Simulation summary

Ca₃Ga₃Al in C2/m was studied in DFT-r2SCAN, where its 46 component of the elastic stiffness tensor in Voigt notation equals 4.2 GPa.

Within DFT-r2SCAN, La₂Co₃NiP₄ in P-4m2 is found to have a 11 component of the elastic stiffness tensor in Voigt notation of 254 GPa, a 12 component of the elastic stiffness tensor in Voigt notation of 79.5 GPa, a 13 component of the elastic stiffness tensor in Voigt notation of 96.7 GPa, a 33 component of the elastic stiffness tensor in Voigt notation of 236 GPa, a 44 component of the elastic stiffness tensor in Voigt notation of 110 GPa and a 66 component of the elastic stiffness tensor in Voigt notation of 67.2 GPa.

U₂Ir₂In in P4/mbm was studied in DFT-r2SCAN, where its 11 component of the elastic stiffness tensor in Voigt notation equals 180 GPa, its 12 component of the elastic stiffness tensor in Voigt notation equals 121 GPa, its 13 component of the elastic stiffness tensor in Voigt notation equals 109 GPa, its 33 component of the elastic stiffness tensor in Voigt notation equals 185 GPa, its 44 component of the elastic stiffness tensor in Voigt notation equals 47.8 GPa and its 66 component of the elastic stiffness tensor in Voigt notation equals 51.7 GPa.

Ba₂FePtO₆ in R-3m was studied in r2SCAN+U, where its 11 component of the elastic stiffness tensor in Voigt notation equals 211 GPa, its 12 component of the elastic stiffness tensor in Voigt notation equals 85.2 GPa, its 13 component of the elastic stiffness tensor in Voigt notation equals 79.7 GPa, its 33 component of the elastic stiffness tensor in Voigt notation equals 239 GPa, its 44 component of the elastic stiffness tensor in Voigt notation equals 30.8 GPa and its 14 component of the elastic stiffness tensor in Voigt notation equals -2.2 GPa.

Gd(IO₃)₃ in P2₁/c was studied in DFT-r2SCAN, where its 46 component of the elastic stiffness tensor in Voigt notation equals 0.0 GPa.

Sn₄SeS₅ in C2/m was studied in r2SCAN+rVV10, where its 44 component of the elastic stiffness tensor in Voigt notation equals 24.0 GPa, its 55 component of the elastic stiffness tensor in Voigt notation equals 8.2 GPa, its 66 component of the elastic stiffness tensor in Voigt notation equals 22.1 GPa, its 15 component of the elastic stiffness tensor in Voigt notation equals -9.2 GPa, its 25 component of the elastic stiffness tensor in Voigt notation equals -10.3 GPa and its 35 component of the elastic stiffness tensor in Voigt notation equals -13.5 GPa.

Within DFT-r2SCAN, Sc5Zr in Amm2 is found to have a 11 component of the elastic stiffness tensor in Voigt notation of 110 GPa, a 12 component of the elastic stiffness tensor in Voigt notation of 32.2 GPa, a 13 component of the elastic stiffness tensor in Voigt notation of 32.7 GPa, a 22 component of the elastic stiffness tensor in Voigt notation of 117 GPa, a 23 component of the elastic stiffness tensor in Voigt notation of 42.5 GPa and a 33 component of the elastic stiffness tensor in Voigt notation of 114 GPa.

Ti₃TaAl₂N₂ in P3m1 was studied in DFT-r2SCAN, where its 11 component of the elastic stiffness tensor in Voigt notation equals 340 GPa, its 12 component of the elastic stiffness tensor in Voigt notation equals 106 GPa, its 13 component of the elastic stiffness tensor in Voigt notation equals 103 GPa, its 33 component of the elastic stiffness tensor in Voigt notation equals 333 GPa, its 44 component of the elastic stiffness tensor in Voigt notation equals 143 GPa and its 14 component of the elastic stiffness tensor in Voigt notation equals -5.5 GPa.

Sc₂RuGeSi in C2/m was studied in DFT-r2SCAN, where its 11 component of the elastic stiffness tensor in Voigt notation equals 213 GPa, its 12 component of the elastic stiffness tensor in Voigt notation equals 87.3 GPa, its 13 component of the elastic stiffness tensor in Voigt notation equals 63.9 GPa, its 22 component of the elastic stiffness tensor in Voigt notation equals 213 GPa, its 23 component of the elastic stiffness tensor in Voigt notation equals 81.6 GPa and its 33 component of the elastic stiffness tensor in Voigt notation equals 226 GPa.

YMgCuAg in F-43m was studied in DFT-r2SCAN, where its 11 component of the elastic stiffness tensor in Voigt notation equals 99.3 GPa, its 12 component of the elastic stiffness tensor in Voigt notation equals 60.3 GPa and its 44 component of the elastic stiffness tensor in Voigt notation equals 17.3 GPa.

LaIn(AsO4)2 in I-4 was studied in DFT-r2SCAN, where its 11 component of the elastic stiffness tensor in Voigt notation equals 230 GPa, its 12 component of the elastic stiffness tensor in Voigt notation equals 139 GPa, its 13 component of the elastic stiffness tensor in Voigt notation equals 105 GPa, its 33 component of the elastic stiffness tensor in Voigt notation equals 172 GPa, its 44 component of the elastic stiffness tensor in Voigt notation equals 25.4 GPa and its 66 component of the elastic stiffness tensor in Voigt notation equals 70.2 GPa.

BaLaAlO₄ in P2₁2₁2₁ was studied in DFT-r2SCAN, where its 11 component of the elastic stiffness tensor in Voigt notation equals 202 GPa, its 12 component of the elastic stiffness tensor in Voigt notation equals 60.4 GPa, its 13 component of the elastic stiffness tensor in Voigt notation equals 71.5 GPa, its 22 component of the elastic stiffness tensor in Voigt notation equals 192 GPa, its 23 component of the elastic stiffness tensor in Voigt notation equals 80.2 GPa and its 33 component of the elastic stiffness tensor in Voigt notation equals 198 GPa.